Relaxed structures from a DFT study of Rh(MeCp)(chd) adsorbed on Rh(111) precovered with 7.6 O per nm²

They can include metastable forms and reference structures, such as a clean host or a free molecule. Learned potentials proposed many of the starting structures, and made any amorphous part.

A slab (C12H15O12Rh101), relaxed in rev-vdW-DF2 with the first 50 atoms held:
140
Lattice="13.4753 0 0 -6.7377 11.67 0 0 0 27.5" pbc="T T F"
Rh 0 1.556 6
Rh 2.695 1.556 6
Rh 5.39 1.556 6
Rh 8.085 1.556 6
Rh 10.78 1.556 6
Rh -1.347 3.89 6
Rh 1.348 3.89 6
Rh 4.043 3.89 6
Rh 6.738 3.89 6
Rh 9.433 3.89 6
Rh -2.695 6.224 6
Rh 0 6.224 6
Rh 2.695 6.224 6
Rh 5.39 6.224 6
Rh 8.085 6.224 6
Rh -4.043 8.558 6
Rh -1.347 8.558 6
Rh 1.348 8.558 6
Rh 4.043 8.558 6
Rh 6.738 8.558 6
Rh -5.39 10.892 6
Rh -2.695 10.892 6
Rh 0 10.892 6
Rh 2.695 10.892 6
Rh 5.39 10.892 6
Rh 1.348 0.778 8.2
Rh 4.043 0.778 8.2
Rh 6.738 0.778 8.2
Rh 9.433 0.778 8.2
Rh 12.128 0.778 8.2
Rh 0 3.112 8.2
Rh 2.695 3.112 8.2
Rh 5.39 3.112 8.2
Rh 8.085 3.112 8.2
Rh 10.78 3.112 8.2
Rh -1.347 5.446 8.2
Rh 1.348 5.446 8.2
Rh 4.043 5.446 8.2
Rh 6.738 5.446 8.2
Rh 9.433 5.446 8.2
Rh -2.695 7.78 8.2
Rh 0 7.78 8.2
Rh 2.695 7.78 8.2
Rh 5.39 7.78 8.2
Rh 8.085 7.78 8.2
Rh -4.043 10.114 8.2
Rh -1.347 10.114 8.2
Rh 1.348 10.114 8.2
Rh 4.043 10.114 8.2
Rh 6.738 10.114 8.2
Rh 4.046 2.333 10.308
Rh 9.437 2.338 10.332
Rh 8.09 4.68 10.338
Rh 5.381 9.338 10.338
Rh 0.006 0.01 10.376
Rh 2.688 0.001 10.373
Rh 5.386 0.001 10.388
Rh 8.074 0.012 10.369
Rh 1.355 2.343 10.371
Rh 6.74 2.341 10.409
Rh 12.115 2.331 10.354
Rh -2.696 4.672 10.385
Rh -0.008 4.679 10.362
Rh 2.699 4.656 10.374
Rh 5.397 4.67 10.409
Rh -1.345 6.985 10.367
Rh 1.355 7.015 10.365
Rh 4.033 6.989 10.382
Rh 6.735 7.018 10.369
Rh 9.421 7.006 10.393
Rh -2.689 9.325 10.359
Rh -0.013 9.337 10.362
Rh 2.689 9.34 10.395
Rh 8.082 9.329 10.392
Rh 4.043 11.651 10.372
Rh 10.81 1.526 12.548
Rh 0 1.581 12.547
Rh 5.385 1.518 12.57
Rh 2.716 1.576 12.583
Rh 4.056 3.833 12.579
Rh -1.419 3.88 12.609
Rh 9.483 3.909 12.606
Rh -2.721 6.131 12.6
Rh 2.713 6.18 12.572
Rh 8.06 6.261 12.598
Rh 3.999 8.537 12.576
Rh -2.655 10.872 12.56
Rh -0.051 10.923 12.606
Rh 5.403 10.93 12.563
Rh -5.375 10.978 12.648
Rh 8.088 1.565 12.691
Rh 1.339 3.864 12.655
Rh 6.763 3.898 12.66
Rh 0.008 6.184 12.687
Rh 5.317 6.199 12.668
Rh -4.1 8.529 12.678
Rh -1.38 8.531 12.669
Rh 1.379 8.574 12.655
Rh 6.717 8.591 12.711
Rh 2.761 10.865 12.659
O 1.282 10.179 13.843
O 9.553 0.795 13.857
O 4.079 2.309 13.869
O -0.114 3.059 13.86
O 8.172 3.163 13.871
O 1.461 5.434 13.878
O 6.757 5.494 13.858
O -2.76 7.632 13.859
O 0.01 7.782 13.855
O 5.261 7.807 13.874
O -3.964 10.191 13.858
O 6.676 10.237 13.875
H 5.367 0.036 14.891
H 1.826 0.969 15.059
C 5.637 0.201 15.935
H 0.521 1.597 16.048
H 6.053 2.409 16.005
H -2.131 9.238 15.987
C 1.507 1.098 16.108
H -5.062 10.592 16.101
H 2.737 2.939 16.246
H -0.427 8.919 16.341
C 5.981 1.457 16.528
C -1.338 9.403 16.732
C 2.471 2.032 16.796
C -5.332 11.395 16.804
C -1.091 10.858 16.953
H -6.376 11.187 17.11
Rh 4.109 0.718 17.444
H -1.622 8.896 17.665
C 6.247 1.225 17.915
C -4.444 11.315 18.023
C 2.616 2.044 18.208
C -0.707 11.505 18.177
H -4.322 10.323 18.469
H 6.543 1.975 18.643
H 2.923 2.935 18.757
C 2.521 0.769 18.864
H -0.6 11.011 19.14
H 2.749 0.669 19.926

A slab (C12H15O12Rh101, net moment 0.2 μB), relaxed in rev-vdW-DF2 with the first 50 atoms held:
140
Lattice="13.4753 0 0 -6.7377 11.67 0 0 0 27.5" pbc="T T F"
Rh 0 1.556 6
Rh 2.695 1.556 6
Rh 5.39 1.556 6
Rh 8.085 1.556 6
Rh 10.78 1.556 6
Rh -1.347 3.89 6
Rh 1.348 3.89 6
Rh 4.043 3.89 6
Rh 6.738 3.89 6
Rh 9.433 3.89 6
Rh -2.695 6.224 6
Rh 0 6.224 6
Rh 2.695 6.224 6
Rh 5.39 6.224 6
Rh 8.085 6.224 6
Rh -4.043 8.558 6
Rh -1.347 8.558 6
Rh 1.348 8.558 6
Rh 4.043 8.558 6
Rh 6.738 8.558 6
Rh -5.39 10.892 6
Rh -2.695 10.892 6
Rh 0 10.892 6
Rh 2.695 10.892 6
Rh 5.39 10.892 6
Rh 1.348 0.778 8.2
Rh 4.043 0.778 8.2
Rh 6.738 0.778 8.2
Rh 9.433 0.778 8.2
Rh 12.128 0.778 8.2
Rh 0 3.112 8.2
Rh 2.695 3.112 8.2
Rh 5.39 3.112 8.2
Rh 8.085 3.112 8.2
Rh 10.78 3.112 8.2
Rh -1.347 5.446 8.2
Rh 1.348 5.446 8.2
Rh 4.043 5.446 8.2
Rh 6.738 5.446 8.2
Rh 9.433 5.446 8.2
Rh -2.695 7.78 8.2
Rh 0 7.78 8.2
Rh 2.695 7.78 8.2
Rh 5.39 7.78 8.2
Rh 8.085 7.78 8.2
Rh -4.043 10.114 8.2
Rh -1.347 10.114 8.2
Rh 1.348 10.114 8.2
Rh 4.043 10.114 8.2
Rh 6.738 10.114 8.2
Rh 4.046 2.333 10.309
Rh 9.437 2.337 10.332
Rh 8.09 4.68 10.338
Rh 5.381 9.338 10.338
Rh 0.006 0.01 10.376
Rh 2.688 0.001 10.372
Rh 5.386 0 10.388
Rh 8.074 0.012 10.369
Rh 1.356 2.342 10.371
Rh 6.74 2.34 10.41
Rh 12.115 2.33 10.355
Rh -2.696 4.671 10.385
Rh -0.008 4.679 10.362
Rh 2.7 4.656 10.374
Rh 5.397 4.669 10.409
Rh -1.344 6.985 10.366
Rh 1.355 7.015 10.365
Rh 4.033 6.988 10.382
Rh 6.735 7.018 10.369
Rh 9.421 7.005 10.393
Rh -2.689 9.325 10.358
Rh -0.013 9.337 10.362
Rh 2.689 9.34 10.395
Rh 8.082 9.329 10.392
Rh 4.044 11.651 10.372
Rh 10.81 1.525 12.548
Rh 0.001 1.58 12.548
Rh 5.386 1.516 12.572
Rh 2.717 1.575 12.584
Rh 4.056 3.831 12.58
Rh -1.418 3.879 12.609
Rh 9.484 3.908 12.606
Rh -2.721 6.13 12.6
Rh 2.714 6.179 12.572
Rh 8.06 6.26 12.598
Rh 3.999 8.536 12.576
Rh -2.656 10.871 12.557
Rh -0.05 10.922 12.605
Rh 5.403 10.929 12.563
Rh -5.375 10.978 12.648
Rh 8.089 1.564 12.691
Rh 1.339 3.863 12.656
Rh 6.763 3.898 12.661
Rh 0.008 6.183 12.687
Rh 5.318 6.198 12.668
Rh -4.1 8.528 12.677
Rh -1.38 8.531 12.668
Rh 1.38 8.572 12.654
Rh 6.717 8.591 12.711
Rh 2.762 10.865 12.659
O 1.285 10.178 13.842
O 9.554 0.794 13.857
O 4.082 2.305 13.871
O -0.113 3.058 13.861
O 8.173 3.162 13.871
O 1.461 5.433 13.878
O 6.757 5.494 13.858
O -2.76 7.631 13.858
O 0.01 7.781 13.855
O 5.261 7.806 13.874
O -3.964 10.189 13.857
O 6.675 10.236 13.875
H -1.411 11.528 14.877
H 1.872 0.979 15.088
C 5.627 0.025 15.912
H 6.097 2.222 15.952
H -2.192 9.085 16.006
C 1.554 1.094 16.139
H 0.585 1.626 16.089
H -5.101 10.583 16.077
H 2.841 2.891 16.325
H -0.494 8.73 16.349
C 6.014 1.277 16.485
C -1.39 9.241 16.742
C 2.549 1.977 16.85
C -5.332 11.378 16.803
C -1.103 10.692 16.94
H -6.38 11.204 17.115
Rh 4.146 0.594 17.445
H -1.675 8.755 17.685
C 6.308 1.051 17.868
C -4.435 11.233 18.009
C -0.673 11.34 18.148
C 2.702 1.944 18.261
H -4.343 10.225 18.424
H 6.64 1.802 18.58
H 3.041 2.808 18.833
C 2.571 0.654 18.881
H -0.556 10.852 19.113
H 2.804 0.516 19.938

A slab (C12H15O12Rh101), relaxed in rev-vdW-DF2 with the first 50 atoms held:
140
Lattice="13.4753 0 0 -6.7377 11.67 0 0 0 27.5" pbc="T T F"
Rh 0 1.556 6
Rh 2.695 1.556 6
Rh 5.39 1.556 6
Rh 8.085 1.556 6
Rh 10.78 1.556 6
Rh -1.347 3.89 6
Rh 1.348 3.89 6
Rh 4.043 3.89 6
Rh 6.738 3.89 6
Rh 9.433 3.89 6
Rh -2.695 6.224 6
Rh 0 6.224 6
Rh 2.695 6.224 6
Rh 5.39 6.224 6
Rh 8.085 6.224 6
Rh -4.043 8.558 6
Rh -1.347 8.558 6
Rh 1.348 8.558 6
Rh 4.043 8.558 6
Rh 6.738 8.558 6
Rh -5.39 10.892 6
Rh -2.695 10.892 6
Rh 0 10.892 6
Rh 2.695 10.892 6
Rh 5.39 10.892 6
Rh 1.348 0.778 8.2
Rh 4.043 0.778 8.2
Rh 6.738 0.778 8.2
Rh 9.433 0.778 8.2
Rh 12.128 0.778 8.2
Rh 0 3.112 8.2
Rh 2.695 3.112 8.2
Rh 5.39 3.112 8.2
Rh 8.085 3.112 8.2
Rh 10.78 3.112 8.2
Rh -1.347 5.446 8.2
Rh 1.348 5.446 8.2
Rh 4.043 5.446 8.2
Rh 6.738 5.446 8.2
Rh 9.433 5.446 8.2
Rh -2.695 7.78 8.2
Rh 0 7.78 8.2
Rh 2.695 7.78 8.2
Rh 5.39 7.78 8.2
Rh 8.085 7.78 8.2
Rh -4.043 10.114 8.2
Rh -1.347 10.114 8.2
Rh 1.348 10.114 8.2
Rh 4.043 10.114 8.2
Rh 6.738 10.114 8.2
Rh 1.353 2.327 10.325
Rh 6.739 2.339 10.327
Rh 9.42 2.329 10.35
Rh 5.396 4.679 10.338
Rh 2.685 9.337 10.338
Rh -2.696 9.351 10.34
Rh 2.69 0.001 10.378
Rh 5.385 0.016 10.38
Rh 10.79 0.01 10.381
Rh -1.342 2.343 10.368
Rh 4.03 2.331 10.435
Rh -2.704 4.682 10.355
Rh 0.002 4.656 10.371
Rh 2.706 4.667 10.407
Rh 8.085 4.67 10.398
Rh -1.34 7.019 10.358
Rh 1.339 6.987 10.382
Rh 4.041 7.015 10.368
Rh 6.738 7.001 10.409
Rh 9.431 6.991 10.358
Rh -0.002 9.339 10.397
Rh 5.38 9.327 10.371
Rh 8.089 9.327 10.372
Rh 1.349 11.65 10.371
Rh 6.736 11.667 10.398
Rh 8.126 1.525 12.542
Rh -4.052 8.521 12.526
Rh -0.003 1.586 12.581
Rh 10.789 1.575 12.556
Rh -1.376 3.877 12.65
Rh 1.36 3.856 12.556
Rh 6.786 3.897 12.59
Rh 9.375 3.859 12.577
Rh -2.715 6.211 12.648
Rh 0.002 6.189 12.569
Rh 8.025 6.196 12.614
Rh 5.388 6.296 12.602
Rh 1.299 8.531 12.576
Rh 6.73 8.527 12.585
Rh -5.374 10.847 12.636
Rh -2.688 10.926 12.649
Rh 2.711 10.927 12.56
Rh 2.69 1.552 12.716
Rh 5.426 1.578 12.675
Rh 4.069 3.907 12.671
Rh 2.62 6.207 12.666
Rh -1.331 8.552 12.669
Rh 4.013 8.586 12.715
Rh 0.089 10.862 12.661
Rh 5.402 10.945 12.685
O -2.807 7.81 13.85
O 6.876 0.797 13.858
O 1.254 2.411 13.883
O 10.667 3.057 13.871
O 5.477 3.166 13.87
O -1.273 5.453 13.87
O 4.081 5.52 13.852
O 2.559 7.806 13.882
O 6.757 10.036 13.877
O -1.314 10.119 13.869
O 3.963 10.225 13.886
O -4.037 11.621 13.913
H 8.982 6.049 14.374
C 7.997 6.213 14.929
H 8.343 8.399 15.2
H 7.849 4.106 15.41
C 7.84 7.506 15.578
H 5.369 4.905 15.688
C 7.504 5.103 15.707
H -1.065 7.197 15.703
H -1.98 4.715 16.337
C 6.17 5.173 16.401
H 5.065 7.059 16.514
H -1.742 8.601 16.562
C -1.339 7.587 16.691
Rh 8.989 6.229 16.815
C 7.135 7.47 16.804
C 5.934 6.572 16.997
C -2.484 5.276 17.123
H 6.146 4.403 17.187
H -0.414 7.666 17.288
C -2.308 6.682 17.375
H 7.161 8.383 17.406
H 9.719 3.714 18.119
C 10.045 4.749 18.057
H 5.692 6.504 18.068
C -3.208 7.024 18.428
H -3.336 8.019 18.848
C 9.586 5.83 18.873
H 8.873 5.763 19.69

A slab (C12H15O12Rh101, net moment 0.4 μB), relaxed in rev-vdW-DF2 with the first 50 atoms held:
140
Lattice="13.4753 0 0 -6.7377 11.67 0 0 0 27.5" pbc="T T F"
Rh 0 1.556 6
Rh 2.695 1.556 6
Rh 5.39 1.556 6
Rh 8.085 1.556 6
Rh 10.78 1.556 6
Rh -1.347 3.89 6
Rh 1.348 3.89 6
Rh 4.043 3.89 6
Rh 6.738 3.89 6
Rh 9.433 3.89 6
Rh -2.695 6.224 6
Rh 0 6.224 6
Rh 2.695 6.224 6
Rh 5.39 6.224 6
Rh 8.085 6.224 6
Rh -4.043 8.558 6
Rh -1.347 8.558 6
Rh 1.348 8.558 6
Rh 4.043 8.558 6
Rh 6.738 8.558 6
Rh -5.39 10.892 6
Rh -2.695 10.892 6
Rh 0 10.892 6
Rh 2.695 10.892 6
Rh 5.39 10.892 6
Rh 1.348 0.778 8.2
Rh 4.043 0.778 8.2
Rh 6.738 0.778 8.2
Rh 9.433 0.778 8.2
Rh 12.128 0.778 8.2
Rh 0 3.112 8.2
Rh 2.695 3.112 8.2
Rh 5.39 3.112 8.2
Rh 8.085 3.112 8.2
Rh 10.78 3.112 8.2
Rh -1.347 5.446 8.2
Rh 1.348 5.446 8.2
Rh 4.043 5.446 8.2
Rh 6.738 5.446 8.2
Rh 9.433 5.446 8.2
Rh -2.695 7.78 8.2
Rh 0 7.78 8.2
Rh 2.695 7.78 8.2
Rh 5.39 7.78 8.2
Rh 8.085 7.78 8.2
Rh -4.043 10.114 8.2
Rh -1.347 10.114 8.2
Rh 1.348 10.114 8.2
Rh 4.043 10.114 8.2
Rh 6.738 10.114 8.2
Rh 4.046 2.333 10.311
Rh 9.437 2.338 10.331
Rh 8.089 4.68 10.339
Rh 5.382 9.337 10.338
Rh 0.006 0.01 10.376
Rh 2.688 0 10.375
Rh 5.385 0.002 10.387
Rh 8.075 0.013 10.364
Rh 1.355 2.342 10.373
Rh 6.739 2.34 10.412
Rh 12.114 2.33 10.357
Rh -2.696 4.672 10.384
Rh -0.008 4.679 10.363
Rh 2.7 4.655 10.374
Rh 5.396 4.669 10.41
Rh -1.345 6.984 10.364
Rh 1.355 7.015 10.365
Rh 4.033 6.988 10.381
Rh 6.735 7.017 10.369
Rh 9.42 7.005 10.393
Rh -2.69 9.325 10.359
Rh -0.014 9.336 10.357
Rh 2.689 9.34 10.394
Rh 8.082 9.329 10.393
Rh 4.043 11.651 10.37
Rh 10.81 1.526 12.548
Rh 5.386 1.51 12.586
Rh 0.002 1.581 12.553
Rh 2.714 1.574 12.586
Rh 4.056 3.829 12.581
Rh -1.418 3.88 12.609
Rh 9.484 3.908 12.605
Rh -2.722 6.133 12.6
Rh 2.714 6.178 12.572
Rh 8.059 6.26 12.598
Rh 3.998 8.536 12.575
Rh 1.379 8.569 12.648
Rh -2.653 10.872 12.565
Rh -0.047 10.923 12.584
Rh 5.404 10.93 12.562
Rh 8.09 1.565 12.682
Rh 1.339 3.864 12.658
Rh 6.763 3.896 12.664
Rh 0.007 6.184 12.686
Rh 5.317 6.197 12.669
Rh -4.102 8.527 12.676
Rh -1.382 8.53 12.658
Rh 6.715 8.59 12.711
Rh 2.768 10.867 12.652
Rh -5.38 10.981 12.655
O -3.972 10.186 13.849
O 1.294 10.177 13.836
O 9.551 0.792 13.861
O 4.069 2.301 13.871
O -0.113 3.059 13.86
O 8.175 3.159 13.87
O 1.459 5.437 13.879
O 6.756 5.494 13.858
O -2.757 7.635 13.859
O 0.006 7.785 13.856
O 5.258 7.806 13.875
O 6.672 10.233 13.875
H -0.879 9.988 15.128
H 7.244 0.449 15.403
C -1.26 10.831 15.707
H 2.807 0.42 15.925
C 6.263 0.356 15.874
H 2.058 9.074 16.182
H 4.02 2.346 16.365
H 0.767 7.877 16.427
H -2.922 9.758 16.544
C -2.417 10.727 16.521
C 3.469 0.272 16.801
C 5.796 1.278 16.845
C 1.539 8.468 16.939
C 4.323 1.534 17.053
H 6.475 2.088 17.126
H 2.273 7.763 17.364
H 2.806 0.072 17.655
Rh -0.572 10.944 17.704
C 0.96 9.324 18.016
H 4.163 1.916 18.073
H 2.368 11.07 18.092
C 1.487 10.571 18.491
H -0.861 8.18 18.669
C -0.224 9.053 18.788
C 0.647 11.057 19.543
C -0.399 10.098 19.752
H 7.532 0.305 20.105
H -1.19 10.162 20.494

A slab (C12H15O12Rh101), relaxed in rev-vdW-DF2 with the first 50 atoms held:
140
Lattice="13.4753 0 0 -6.7377 11.67 0 0 0 27.5" pbc="T T F"
Rh 0 1.556 6
Rh 2.695 1.556 6
Rh 5.39 1.556 6
Rh 8.085 1.556 6
Rh 10.78 1.556 6
Rh -1.347 3.89 6
Rh 1.348 3.89 6
Rh 4.043 3.89 6
Rh 6.738 3.89 6
Rh 9.433 3.89 6
Rh -2.695 6.224 6
Rh 0 6.224 6
Rh 2.695 6.224 6
Rh 5.39 6.224 6
Rh 8.085 6.224 6
Rh -4.043 8.558 6
Rh -1.347 8.558 6
Rh 1.348 8.558 6
Rh 4.043 8.558 6
Rh 6.738 8.558 6
Rh -5.39 10.892 6
Rh -2.695 10.892 6
Rh 0 10.892 6
Rh 2.695 10.892 6
Rh 5.39 10.892 6
Rh 1.348 0.778 8.2
Rh 4.043 0.778 8.2
Rh 6.738 0.778 8.2
Rh 9.433 0.778 8.2
Rh 12.128 0.778 8.2
Rh 0 3.112 8.2
Rh 2.695 3.112 8.2
Rh 5.39 3.112 8.2
Rh 8.085 3.112 8.2
Rh 10.78 3.112 8.2
Rh -1.347 5.446 8.2
Rh 1.348 5.446 8.2
Rh 4.043 5.446 8.2
Rh 6.738 5.446 8.2
Rh 9.433 5.446 8.2
Rh -2.695 7.78 8.2
Rh 0 7.78 8.2
Rh 2.695 7.78 8.2
Rh 5.39 7.78 8.2
Rh 8.085 7.78 8.2
Rh -4.043 10.114 8.2
Rh -1.347 10.114 8.2
Rh 1.348 10.114 8.2
Rh 4.043 10.114 8.2
Rh 6.738 10.114 8.2
Rh 4.047 2.332 10.312
Rh 9.436 2.338 10.332
Rh 8.09 4.68 10.337
Rh 5.381 9.337 10.337
Rh 0.006 0.009 10.374
Rh 2.689 0 10.376
Rh 5.385 0.001 10.391
Rh 8.074 0.012 10.37
Rh 1.357 2.342 10.369
Rh 6.738 2.339 10.413
Rh 12.114 2.33 10.353
Rh -2.696 4.672 10.382
Rh -0.008 4.679 10.358
Rh 2.7 4.655 10.373
Rh 5.397 4.668 10.409
Rh -1.345 6.986 10.366
Rh 1.355 7.016 10.364
Rh 4.033 6.988 10.383
Rh 6.734 7.018 10.367
Rh 9.422 7.005 10.394
Rh -2.689 9.326 10.361
Rh -0.014 9.337 10.363
Rh 2.687 9.34 10.396
Rh 8.082 9.329 10.392
Rh 4.043 11.65 10.37
Rh 10.811 1.526 12.544
Rh 0.004 1.575 12.546
Rh 5.387 1.508 12.592
Rh 2.713 1.575 12.583
Rh 4.057 3.83 12.582
Rh -1.416 3.879 12.593
Rh 1.346 3.868 12.647
Rh 9.483 3.905 12.598
Rh -2.72 6.133 12.595
Rh 2.715 6.179 12.572
Rh 8.06 6.261 12.592
Rh 3.997 8.536 12.577
Rh -2.652 10.871 12.573
Rh -0.055 10.923 12.612
Rh 5.402 10.929 12.561
Rh 8.087 1.56 12.689
Rh 6.758 3.901 12.658
Rh 0.011 6.183 12.679
Rh 5.32 6.197 12.67
Rh -4.105 8.533 12.678
Rh -1.379 8.533 12.673
Rh 1.378 8.572 12.658
Rh 6.714 8.591 12.711
Rh 2.763 10.866 12.658
Rh -5.379 10.98 12.654
O -0.1 3.057 13.843
O 1.282 10.181 13.839
O 9.557 0.795 13.863
O 4.07 2.302 13.864
O 8.158 3.157 13.864
O 1.46 5.433 13.879
O 6.763 5.496 13.862
O -2.764 7.638 13.856
O 0.008 7.777 13.858
O 5.259 7.805 13.874
O -3.971 10.19 13.851
O 6.67 10.234 13.875
H 9.498 5.215 15.377
H -0.688 1.202 15.632
C 10.413 4.692 15.649
H -1.542 6.348 15.76
H 9.731 2.558 15.863
C -1.782 5.294 15.88
C 10.527 3.293 15.956
C -1.59 3.008 16.324
C -0.89 4.265 16.321
H 0.167 4.397 16.541
C 12.462 1.659 16.585
H 11.72 0.984 17.034
H -0.132 1.715 17.24
Rh -2.505 4.397 17.812
H 8.497 5.272 18.868
H 8.963 2.812 19.074
H -2.985 6.85 19.13
C 9.459 4.903 19.226
C 9.743 3.516 19.377
C -2.896 5.789 19.372
H -0.752 5.788 19.584
C -1.649 5.167 19.66
H 11.08 2.018 20.118
C 10.722 3.016 20.416
H -0.61 3.46 20.436
C -1.563 3.984 20.6
H 10.185 2.872 21.373
H -1.526 4.361 21.641

A slab (C12H15O12Rh101), relaxed in rev-vdW-DF2 with the first 50 atoms held:
140
Lattice="13.4753 0 0 -6.7377 11.67 0 0 0 27.5" pbc="T T F"
Rh 0 1.556 6
Rh 2.695 1.556 6
Rh 5.39 1.556 6
Rh 8.085 1.556 6
Rh 10.78 1.556 6
Rh -1.348 3.89 6
Rh 1.348 3.89 6
Rh 4.043 3.89 6
Rh 6.738 3.89 6
Rh 9.433 3.89 6
Rh -2.695 6.224 6
Rh 0 6.224 6
Rh 2.695 6.224 6
Rh 5.39 6.224 6
Rh 8.085 6.224 6
Rh -4.043 8.558 6
Rh -1.348 8.558 6
Rh 1.348 8.558 6
Rh 4.043 8.558 6
Rh 6.738 8.558 6
Rh -5.39 10.892 6
Rh -2.695 10.892 6
Rh 0 10.892 6
Rh 2.695 10.892 6
Rh 5.39 10.892 6
Rh 1.348 0.778 8.2
Rh 4.043 0.778 8.2
Rh 6.738 0.778 8.2
Rh 9.433 0.778 8.2
Rh 12.128 0.778 8.2
Rh 0 3.112 8.2
Rh 2.695 3.112 8.2
Rh 5.39 3.112 8.2
Rh 8.085 3.112 8.2
Rh 10.78 3.112 8.2
Rh -1.348 5.446 8.2
Rh 1.348 5.446 8.2
Rh 4.043 5.446 8.2
Rh 6.738 5.446 8.2
Rh 9.433 5.446 8.2
Rh -2.695 7.78 8.2
Rh 0 7.78 8.2
Rh 2.695 7.78 8.2
Rh 5.39 7.78 8.2
Rh 8.085 7.78 8.2
Rh -4.043 10.114 8.2
Rh -1.348 10.114 8.2
Rh 1.348 10.114 8.2
Rh 4.043 10.114 8.2
Rh 6.738 10.114 8.2
Rh 4.048 2.333 10.311
Rh 9.436 2.338 10.331
Rh 8.09 4.68 10.337
Rh 5.381 9.337 10.337
Rh 0.006 0.009 10.373
Rh 2.689 0 10.375
Rh 5.386 0.002 10.39
Rh 8.074 0.012 10.37
Rh 1.357 2.342 10.368
Rh 6.738 2.34 10.413
Rh 12.114 2.33 10.351
Rh -2.696 4.673 10.382
Rh -0.007 4.679 10.357
Rh 2.7 4.656 10.372
Rh 5.398 4.668 10.409
Rh -1.345 6.986 10.366
Rh 1.355 7.016 10.364
Rh 4.033 6.989 10.382
Rh 6.735 7.018 10.367
Rh 9.423 7.005 10.395
Rh -2.689 9.327 10.36
Rh -0.013 9.337 10.362
Rh 2.688 9.341 10.396
Rh 8.082 9.329 10.391
Rh 4.043 11.65 10.369
Rh 10.812 1.526 12.544
Rh 0.004 1.574 12.544
Rh 5.388 1.509 12.591
Rh 2.714 1.575 12.582
Rh 4.058 3.831 12.581
Rh -1.414 3.876 12.589
Rh 1.347 3.869 12.645
Rh 9.485 3.905 12.598
Rh -2.719 6.129 12.601
Rh 2.716 6.18 12.571
Rh 8.061 6.261 12.592
Rh 3.998 8.537 12.577
Rh -2.652 10.872 12.572
Rh -0.054 10.924 12.611
Rh 5.403 10.929 12.56
Rh 8.089 1.561 12.691
Rh 6.76 3.901 12.659
Rh 0.012 6.183 12.677
Rh 5.321 6.197 12.669
Rh -4.106 8.537 12.675
Rh -1.377 8.535 12.67
Rh 1.379 8.573 12.657
Rh 6.714 8.591 12.71
Rh 2.764 10.867 12.659
Rh -5.378 10.981 12.653
O -0.097 3.055 13.841
O 1.283 10.182 13.839
O 9.559 0.797 13.864
O 4.071 2.302 13.864
O 8.163 3.16 13.865
O 1.46 5.434 13.878
O 6.764 5.497 13.861
O -2.764 7.646 13.851
O 0.009 7.778 13.856
O 5.259 7.806 13.874
O -3.97 10.192 13.85
O 6.671 10.234 13.874
H 9.586 5.51 15.435
H 12.556 1.256 15.595
C 10.468 4.921 15.678
H -1.36 6.455 15.707
C -1.676 5.424 15.847
H 9.634 2.848 15.947
C 10.488 3.521 15.997
C -1.64 3.134 16.308
C -0.847 4.332 16.259
H 0.226 4.384 16.43
C 12.318 1.747 16.557
H 11.552 1.136 17.054
H -0.24 1.741 17.163
Rh -2.369 4.601 17.82
H 8.759 5.618 19.03
H -2.628 7.093 19.127
H 9.112 3.143 19.246
C 9.725 5.206 19.326
H -0.428 5.92 19.439
C -2.579 6.033 19.38
C 9.947 3.808 19.48
C -1.348 5.349 19.589
H 11.248 2.25 20.158
H -0.348 3.595 20.303
C 10.969 3.271 20.458
C -1.254 4.173 20.536
H 10.495 3.177 21.453
H -1.115 4.556 21.565
